Computed values

With DFT-PBEsol, we obtain for FrCdCl3 (Pm-3m) a calculated bandgap of 1.64 eV.
With DFT-PBEsol, we obtain for ordered InAl0.5Ga0.5Se3 (P1) (remark: doubtful) a mean high-frequency relative permittivity of 8.110 and a direction-averaged n(0) of 2.848.
With DFT (LDA), we obtain for MgAlPSe (R3m) a cell volume per atom of 22.5 Å^3/atom.
With DFT (LDA), we obtain for NaLi2Ag3C6 (R32) a hole effective mass (harmonic mean over directions) of 1.166 mₑ, an energy relative to the composition-weighted average of LiAgC2 and NaAgC2 in their P-6m2 forms of -1.354 meV per atom, a G_VRH of 15.80 GPa, an aggregate Young's modulus Y (VRH) of 42.49 GPa, a max. Γ phonon freq. (computed cell) of 2004 1/cm and a polycrystalline Poisson's ratio ν (Hill average) of 0.344.
With hybrid DFT (HSE06), we obtain for Mg2GeSiP4 (I-4) a calculated density of 2.649 g/cm^3, a mean nearest-neighbor separation of 2.333 angstrom, an a-axis lattice constant of 5.740 angstrom, a cell length c of 10.39 angstrom and an average Ge-site bond length (4 nearest neighbors) of 2.331 angstrom.
With rev-vdW-DF2, we obtain for Ru2Co2Ni (P2/m) a magnetic moment of 0.73 μ_B/atom.
With HISS, we obtain for PdAgNiSn2 (P3m1) a lowest zone-centre optic mode frequency (negative when imaginary) of 94.28 1/cm.
With DFT-PBEsol, we obtain for La3Te2S (P-3m1) (at 6 GPa) (remark: doubtful: two programs disagree under PBEsol) a free-carrier plasma energy averaged over all directions of 4.057 eV and a c-axis Drude plasma frequency of 4.204 eV.
With DFT (r2SCAN), we obtain for Pt2Co3 (R-3m) a C13 of 138.7 GPa, a C33 of 398.5 GPa, a C44 of 81.99 GPa, a largest local spin magnetic moment μ_spin of 2.066 μ_B, a polycrystalline Poisson's ratio ν (Hill average) of 0.302 and a longitudinal wave velocity of the polycrystalline aggregate of 5.084 km/s.
With PET-OMAD-S (machine-learned potential), we obtain for Ti2Rh (I4/mmm) (under biaxial strain of -3.6% in the (001) plane, other dimensions fixed) an E_strain of 46.92 meV per atom and a mean in-plane stress (negative in compression) of -15.39 GPa.
With RPA@r2SCAN, we obtain for Hf2TaSe4Te2 (P3m1) a ΔEf of -1.08 eV/atom.
Calculations on CaB2ZrS3O3 (P1) with WC yield a conduction-band effective mass of 1.50 mₑ.